At the PBEsol level, the (11-20) surface plane of LaPtPdIn in P-6m2 (film thickness 9.2 Å) shows a specific surface energy of 1.17 J/m².

According to r2SCAN, the (110) surface of Ca4AgCuN2 in Amm2 (7.1 Å film) has a specific surface energy of 1.17 J/m².

According to mBEEF, the (11-20) surface plane of Ni₃GeSi in P-6m2 (film thickness 5.7 Å) (remark: doubtful: it includes the strain energy of another functional's geometry) has a specific surface energy of 1.66 J/m².

According to r2SCAN, the (100) surface plane of Ti₂Al₅ in C2/m (film thickness 11.3 Å) has a specific surface energy of 1.95 J/m².

According to HSE06, the (110) surface plane of Sc₂W₂C₃ in C2/m (film thickness 9.1 Å) (remark: doubtful: it includes the strain energy of another functional's geometry) has a specific surface energy of 2.64 J/m².

At the MACE-MPA-0 (machine-learned potential) level, the (010) surface plane of Sn₄SeTe₃ in P2/c (film thickness 8.8 Å) shows a specific surface energy of 0.15 J/m².

According to HSE06, the (100) surface plane of Ti₂NiZn₅ in I4/mmm (film thickness 5.7 Å) (remark: doubtful: it includes the strain energy of another functional's geometry) has a specific surface energy of 1.55 J/m².

At the HSE06 level, the (010) surface plane of TaCo in Cmcm (film thickness 12.4 Å) (remark: doubtful: it includes the strain energy of another functional's geometry) shows a specific surface energy of 3.00 J/m².

At the PET-MAD-S 1.6 (machine-learned potential) level, the (010) surface plane of Y₄AlCl₅ in C2/m (film thickness 5.6 Å) shows a specific surface energy of 0.85 J/m².

At the PBEsol level, the (110) surface plane of Ba₂LuWO₆ in Fm-3m (film thickness 8.8 Å) shows a specific surface energy of 1.28 J/m².

According to r2SCAN, the (11-20) surface of In2Ga3PSb4 in R3m (4.3 Å film) has a specific surface energy of 0.34 J/m².

According to HISS, the (100) surface plane of FeIr₂Pt in I-4m2 (film thickness 3.8 Å) (remark: doubtful: it includes the strain energy of another functional's geometry) has a specific surface energy of 2.42 J/m².

According to PBEsol, the (10-10) surface plane of WCoGe in P-62m (film thickness 15.6 Å) has a specific surface energy of 2.69 J/m².

According to r2SCAN+SOC, the (110) surface plane of BaSrSi in F-43m (film thickness 13.6 Å) (remark: doubtful: it includes the strain energy of another functional's geometry) has a specific surface energy of 0.55 J/m².

At the r2SCAN level, the (001) surface plane of KAuI₄ (potassium tetraiodoaurate(III)) in P2₁/c (film thickness 13.5 Å) shows a specific surface energy of 0.12 J/m².

According to HSE06, the (110) surface plane of chalcopyrite GaAlAs₂ (film thickness 10.0 Å) has a specific surface energy of 0.76 J/m².

At the LDA level, the (100) surface of LaGa3Al in I4mm (4.5 Å film) (remark: doubtful: it includes the strain energy of another functional's geometry) shows a specific surface energy of 0.98 J/m².

At the HSE06 level, the (100) surface plane of Mg₂Ru₂P in P4/mbm (film thickness 12.0 Å) (remark: doubtful: it includes the strain energy of another functional's geometry) shows a specific surface energy of 1.92 J/m².

According to HSE06, the (100) surface of Zr4NiGa in I422 (10.0 Å film) (remark: doubtful: it includes the strain energy of another functional's geometry) has a specific surface energy of 1.93 J/m².

According to PBEsol, the (010) surface plane of InAlPAs in Cm (film thickness 4.1 Å) has a specific surface energy of 0.60 J/m².

At the optPBE-vdW level, the (10-10) surface of Co5Pd in P-3m1 (8.8 Å film) (remark: doubtful: it includes the strain energy of another functional's geometry) shows a specific surface energy of 2.14 J/m².

According to SOGGA, the (100) surface plane of Zn₂NBr in Pna2₁ (film thickness 9.3 Å) (remark: doubtful: it includes the strain energy of another functional's geometry) has a specific surface energy of 0.68 J/m².

According to PBEsol, the (11-20) surface of In3Se in R-3m (5.9 Å film) has a specific surface energy of 0.38 J/m².

According to MACE-MPA-0 (machine-learned potential), the (10-10) surface plane of Ca₆Pd₂Ge in P-62m (film thickness 13.4 Å) has a specific surface energy of 0.44 J/m².